First-principles data

We ran r2SCAN+rVV10 on rescaled r2SCAN geometries on F migration by the interstitial mechanism in TaC (Fm-3m) (at rest F takes a site of C and pushes that atom out) (remark: not checked against measurements) and found that its migration barrier for 3D diffusion without ZPE correction is 1.18 eV and its activation energy for three-dimensional migration including r2SCAN zero-point energy is 1.20 eV.

When one Sb atom on suspended single-layer 1H-WSe2 containing one W vacancy is calculated with HSE06+rVV10 on r2SCAN+rVV10 geometries (remark: not checked against measurements; a trap on the path costs more to leave; from below, a trap on the path costs more to leave; assumes that the spin changes freely; leaving the opening costs more), the activation energy for passing through the sheet from above, starting from the landing site is 1.13 eV and the through-layer migration barrier for an atom landing on the lower face, relative to its landing site is 1.13 eV.